crystal	case	functional	remark	result
C3H4N2 binding to [Ru(H2O)6]³⁺ in water (giving [Ru(C3H4N2)(H2O)5]³⁺ + H2O)	ligand, in any protonation state: imidazole	PBE0-D3(BJ)/SMD//B3LYP-D4 with no outer waters	the same calculation in ωB97M-V/SMD missed its lab check; the method's mean absolute error on like measurements is 8.8 log units	log K for binding at 25 °C 12.9
binding of C2H7NO to [Ru(H2O)6]³⁺ in water to give [Ru(C2H7NO)(H2O)4]³⁺ and 2 H2O	ligand, in any protonation state: ethanolamine	LC-ωPBE-D3(BJ)/SMD//B3LYP-D4 with no outer waters	the same calculation in ωB97M-V/SMD missed its lab check; the method's mean absolute error on like measurements is 8.8 log units	log K for binding at 25 °C 17.1
reaction of [Cu(H2O)6]²⁺ with H2NSO3⁻ in water to give [Cu(H2NSO3)(H2O)5]⁺ and H2O	ligand, in any protonation state: sulfamate	ωB97M-V/SMD//B3LYP-D4 with no outer waters	this method missed its lab check; the method's mean absolute error on like measurements is 8.1 log units	log K for binding at 25 °C 3.5; standard Gibbs free energy of reaction at 25 °C -20.3 kJ mol⁻¹
aqueous complexation of [Co(C2H7NO)(H2O)4]²⁺ by C2H7NO yielding [Co(C2H7NO)2(H2O)2]²⁺ + 2 H2O	ligand, in any protonation state: ethanolamine	ωB97M-V/SMD//B3LYP-D4 with no outer waters	this method missed its lab check; the method's mean absolute error on like measurements is 8.1 log units	log K for binding at 25 °C 5.8; standard Gibbs free energy of reaction at 25 °C -33.1 kJ mol⁻¹
reaction of [Mg(H2O)6]²⁺ with C2H3O2⁻ in water to give [Mg(C2H3O2)(H2O)5]⁺ and H2O	ligand, in any protonation state: acetate	PBE0-D3(BJ)/SMD//B3LYP-D4 with 12 explicit outer waters	the same calculation in ωB97M-V/SMD missed its lab check; the method's mean absolute error on like measurements is 2.2 log units	log K for binding at 25 °C 2.3
the aqueous equilibrium [CeF2(H2O)6]⁺ + F⁻ ⇌ [CeF3(H2O)3] + 3 H2O	-	ωB97M-V/SMD//B3LYP-D4 with 12 explicit outer waters	this method missed its lab check; the method's mean absolute error on like measurements is 1.8 log units	log K for binding at 25 °C -5.5; standard Gibbs free energy of reaction at 25 °C 31.6 kJ mol⁻¹
the aqueous equilibrium [Zn(H2O)6]²⁺ + C3H3N2⁻ ⇌ [Zn(C3H4N2)(OH)(H2O)3]⁺ + 2 H2O	ligand, in any protonation state: pyrazole	ωB97M-V/SMD//B3LYP-D4 with 12 explicit outer waters	this method missed its lab check; the method's mean absolute error on like measurements is 1.8 log units	log K for binding at 25 °C 8.8; standard Gibbs free energy of reaction at 25 °C -50.3 kJ mol⁻¹
reaction [In(H2O)6]³⁺ + C2O4²⁻ ⇌ [In(C2O4)(H2O)4]⁺ + 2 H2O in aqueous solution	ligand, in any protonation state: oxalate	r2SCAN-D4/SMD//B3LYP-D4 with no outer waters	the same calculation in ωB97M-V/SMD missed its lab check; the method's mean absolute error on like measurements is 8.8 log units	log K for binding at 25 °C 20.5
reaction [Ag(H2O)5]⁺ + C2H3N3 ⇌ [Ag(C2H3N3)(H2O)2]⁺ + 3 H2O in water	ligand, in any protonation state: 1,2,4-triazole	r2SCAN-D4/SMD//B3LYP-D4 with no outer waters	the same calculation in ωB97M-V/SMD missed its lab check; the method's mean absolute error on like measurements is 8.8 log units; a structure keeps a stray imaginary mode	log K for binding at 25 °C 4.6
solution equilibrium [Bi(H2O)8]^3+ + C2H3O2^- <=> [Bi(C2H3O2)(H2O)6]^2+ + 2 H2O with water as the solvent	ligand, in any protonation state: acetate	DLPNO-CCSD(T)/CBS//B3LYP-D4 plus ωB97M-V/SMD solvation with no outer waters	the same calculation in ωB97M-V/SMD missed its lab check; the method's mean absolute error on like measurements is 9.5 log units	log K for binding at 25 °C 14.7
[Ga(H2O)6]^3+ + H2PO4^- <=> [Ga(H2PO4)(H2O)5]^2+ + H2O (aqueous)	ligand, in any protonation state: phosphate	DLPNO-CCSD(T)/CBS//B3LYP-D4 plus ωB97M-V/SMD solvation with no outer waters	the same calculation in ωB97M-V/SMD missed its lab check; the method's mean absolute error on like measurements is 9.5 log units	log K for binding at 25 °C 11.9
aqueous-phase reaction of [Co(H2PO4)(H2O)5]⁺ with H2PO4⁻ giving [Co(H2PO4)2(H2O)4] + H2O	ligand, in any protonation state: phosphate	ωB97M-V/SMD//B3LYP-D4 with 12 explicit outer waters	this method missed its lab check; the method's mean absolute error on like measurements is 1.8 log units	log K for binding at 25 °C 1.5; standard Gibbs free energy of reaction at 25 °C -8.4 kJ mol⁻¹
the aqueous equilibrium [Ru(H2O)6]²⁺ + CH2N5⁻ ⇌ [Ru(CH2N5)(H2O)5]⁺ + H2O	ligand, in any protonation state: 5-aminotetrazolate	r2SCAN-D4/SMD//B3LYP-D4 with no outer waters	the same calculation in ωB97M-V/SMD missed its lab check; the method's mean absolute error on like measurements is 8.8 log units	log K for binding at 25 °C 17.3
aqueous equilibrium [Co(H2O)6]³⁺ + C6H5O7³⁻ ⇌ [Co(C6H5O7)(H2O)3] + 3 H2O	ligand, in any protonation state: citrate	PBE0-D3(BJ)/SMD//B3LYP-D4 with no outer waters	the same calculation in ωB97M-V/SMD missed its lab check; the method's mean absolute error on like measurements is 8.8 log units	log K for binding at 25 °C 47.8
the aqueous equilibrium [Co(H2O)6]³⁺ + Cl⁻ ⇌ [CoCl(H2O)5]²⁺ + H2O	-	r2SCAN-D4/SMD//B3LYP-D4 with 12 explicit outer waters	the same calculation in ωB97M-V/SMD missed its lab check; the method's mean absolute error on like measurements is 1.9 log units	log K for binding at 25 °C 1.0
ligand substitution [In(H2O)6]³⁺ + CO3²⁻ → [In(HCO3)(OH)(H2O)4]⁺ + H2O in water	ligand, in any protonation state: carbonate	ωB97M-V/SMD//B3LYP-D4 with 12 explicit outer waters	this method missed its lab check; the method's mean absolute error on like measurements is 1.8 log units	log K for binding at 25 °C 12.1; standard Gibbs free energy of reaction at 25 °C -69.3 kJ mol⁻¹
reaction [In(H2O)6]³⁺ + C4H5NO4²⁻ ⇌ [In(C4H5NO4)(H2O)3]⁺ + 3 H2O in aqueous solution	ligand, in any protonation state: L-aspartate	ωB97M-V/C-PCM//B3LYP-D4 with no outer waters	the same calculation in ωB97M-V/SMD missed its lab check	log K for binding at 25 °C 42.8
binding of the CH2N5⁻ anion to [Cd(H2O)7]²⁺ yielding [Cd(CH2N5)(H2O)5]⁺ + 2 H2O in water	ligand, in any protonation state: 5-aminotetrazolate	ωB97M-V/SMD//B3LYP-D4 with 12 explicit outer waters plus a DLPNO-CCSD(T) correction found without them	the same calculation in ωB97M-V/SMD missed its lab check; the method's mean absolute error on like measurements is 2.3 log units	log K for binding at 25 °C 6.0
the aqueous equilibrium [PtCl5(H2O)]⁻ + Cl⁻ ⇌ [PtCl6]²⁻ + H2O	-	PBE0-D3(BJ)/SMD//B3LYP-D4 with 12 explicit outer waters	the same calculation in ωB97M-V/SMD missed its lab check; the method's mean absolute error on like measurements is 2.2 log units	log K for binding at 25 °C -0.7
binding of the C7H5N2⁻ anion to [Cu(H2O)6]²⁺ yielding [Cu(C7H6N2)(OH)(H2O)3]⁺ + 2 H2O in water	ligand, in any protonation state: benzimidazole	ωB97M-V/SMD//B3LYP-D4 with 12 explicit outer waters	this method missed its lab check; the method's mean absolute error on like measurements is 1.8 log units	log K for binding at 25 °C 12.1; standard Gibbs free energy of reaction at 25 °C -68.9 kJ mol⁻¹
[Sn(H2O)5]²⁺(aq) + NH3(aq) ⇌ [Sn(NH3)(H2O)5]²⁺(aq)	-	ωB97M-V/SMD//B3LYP-D4 with no outer waters	this method missed its lab check; the method's mean absolute error on like measurements is 8.1 log units	log K for binding at 25 °C 5.1; standard Gibbs free energy of reaction at 25 °C -29.2 kJ mol⁻¹
solution equilibrium [In(H2O)6]^3+ + C6H4NO2^- <=> [In(C6H4NO2)(H2O)4]^2+ + 2 H2O with water as the solvent	ligand, in any protonation state: picolinate	LC-ωPBE-D3(BJ)/SMD//B3LYP-D4 with no outer waters	the same calculation in ωB97M-V/SMD missed its lab check; the method's mean absolute error on like measurements is 8.8 log units	log K for binding at 25 °C 18.4
NH3 binding to [Au(NH3)(H2O)3]³⁺ in water (giving [Au(NH3)2(H2O)2]³⁺ + H2O)	-	PBE0-D3(BJ)/SMD//B3LYP-D4 with 12 explicit outer waters	the same calculation in ωB97M-V/SMD missed its lab check; the method's mean absolute error on like measurements is 2.2 log units; a structure keeps a stray imaginary mode	log K for binding at 25 °C 11.7
binding of C8H4O4²⁻ to [Zn(H2O)6]²⁺ yielding [Zn(C8H4O4)(H2O)5] + H2O in aqueous solution	ligand, in any protonation state: phthalate	PBE0-D3(BJ)/SMD//B3LYP-D4 with no outer waters	the same calculation in ωB97M-V/SMD missed its lab check; the method's mean absolute error on like measurements is 8.8 log units	log K for binding at 25 °C 11.6
reaction of [Cu(H2O)6]²⁺ with CH3O3S⁻ in water to give [Cu(CH3O3S)(H2O)5]⁺ and H2O	ligand, in any protonation state: methanesulfonate	LC-ωPBE-D3(BJ)/SMD//B3LYP-D4 with no outer waters	the same calculation in ωB97M-V/SMD missed its lab check; the method's mean absolute error on like measurements is 8.8 log units	log K for binding at 25 °C 2.7
the aqueous equilibrium [Ag(H2O)4]⁺ + C2H8N2 ⇌ [Ag(C2H8N2)(H2O)2]⁺ + 2 H2O	ligand, in any protonation state: ethylenediamine	r2SCAN-D4/SMD//B3LYP-D4 with 12 explicit outer waters	the same calculation in ωB97M-V/SMD missed its lab check; the method's mean absolute error on like measurements is 1.9 log units; a structure keeps a stray imaginary mode	log K for binding at 25 °C 4.1
the aqueous equilibrium [Cu(H2O)6]²⁺ + C3H6NO2⁻ ⇌ [Cu(C3H6NO2)(H2O)4]⁺ + 2 H2O	ligand, in any protonation state: L-alaninate	ωB97M-V/SMD//B3LYP-D4 with no outer waters	this method missed its lab check; the method's mean absolute error on like measurements is 8.1 log units	log K for binding at 25 °C 18.9; standard Gibbs free energy of reaction at 25 °C -107.7 kJ mol⁻¹
[Y(H2O)8]^3+ + H3SiO4^- <=> [Y(H3SiO4)(H2O)7]^2+ + H2O (aqueous)	ligand, in any protonation state: silicate	r2SCAN-D4/SMD//B3LYP-D4 with 12 explicit outer waters	the same calculation in ωB97M-V/SMD missed its lab check; the method's mean absolute error on like measurements is 1.9 log units	log K for binding at 25 °C 2.8
C2H3N3 binding to [In(H2O)6]³⁺ in water (giving [In(C2H3N3)(H2O)5]³⁺ + H2O)	ligand, in any protonation state: 1,2,3-triazole	DLPNO-CCSD(T)/CBS//B3LYP-D4 plus ωB97M-V/SMD solvation with no outer waters	the same calculation in ωB97M-V/SMD missed its lab check; the method's mean absolute error on like measurements is 9.5 log units	log K for binding at 25 °C 2.3
ligand substitution [Y(H2O)8]³⁺ + C2O4²⁻ → [Y(C2O4)(H2O)7]⁺ + H2O in water	ligand, in any protonation state: oxalate	LC-ωPBE-D3(BJ)/SMD//B3LYP-D4 with no outer waters	the same calculation in ωB97M-V/SMD missed its lab check; the method's mean absolute error on like measurements is 8.8 log units	log K for binding at 25 °C 11.4
binding of the H3SiO4⁻ anion to [Cd(H2O)7]²⁺ yielding [Cd(H3SiO4)(H2O)5]⁺ + 2 H2O in water	ligand, in any protonation state: silicate	DLPNO-CCSD(T)/CBS//B3LYP-D4 plus ωB97M-V/SMD solvation with no outer waters	the same calculation in ωB97M-V/SMD missed its lab check; the method's mean absolute error on like measurements is 9.5 log units	log K for binding at 25 °C 10.5
the aqueous equilibrium [Ce(HO2)2(H2O)5]²⁺ + HO2⁻ ⇌ [Ce(HO2)3(H2O)4]⁺ + H2O	ligand, in any protonation state: peroxide	r2SCAN-D4/SMD//B3LYP-D4 with 12 explicit outer waters	the same calculation in ωB97M-V/SMD missed its lab check; the method's mean absolute error on like measurements is 1.9 log units	log K for binding at 25 °C 8.6